DFT results

When CaSnSe3 (space group R-3) is calculated with r2SCAN+rVV10, the calculated band gap is 1.3 eV. When Hf3TiPt2N (space group Immm) is calculated with r²SCAN, the density of electronic states at ε_F is 0.39 per eV per atom. When Li6HfZr2N6 (space group P-31m) is calculated with r²SCAN, the number of 5d electrons per hafnium atom in filled states is 2.1, the DOS-weighted average of E − E_VBM over occupied Hf 5d states is -2.94 eV, the number of 4d electrons per zirconium atom in filled states is 2.1, the DOS-weighted average of E − E_VBM over occupied Zr 4d states is -2.93 eV, the number of 2p electrons per nitrogen atom in filled states is 4.5 and the DOS-weighted average of E − E_VBM over occupied N 2p states is -2.23 eV. When YPd5P2 (space group Immm) is calculated with r²SCAN, the density of electronic states at ε_F is 0.50 per eV per atom. When Sr2ZnTiS5 (space group Cmc2_1) is calculated with r²SCAN, the average Bader volume per Sr atom is 18.3 Å3, the average Bader volume per Zn atom is 12.8 Å3, the average Bader volume per Ti atom is 9.3 Å3 and the average Bader volume per S atom is 27.9 Å3. We ran r2SCAN+SOC on NbVIr2 (space group P4/mmm) and found that its m_L(Nb) with spins along the a direction is 0.002 μ_B, its m_L(V) with spins along the a direction is 0.017 μ_B, its Nb orbital moment for magnetization along the c axis is 0.000 μ_B and its V orbital moment for magnetization along the c axis is 0.055 μ_B. When Mn6AlGe (space group P4/mmm) is calculated with r²SCAN, the L* (CIELAB colour) is 77, the CIELAB a* is 0.00, the b* value is 5 and the CIELAB chroma is 5. We ran r²SCAN on Zr2CrIr2CuAl2 (space group P-4m2) and found that its Re ε_r at 633 nm wavelength is 11 and its ε_2 at 633 nm is 19.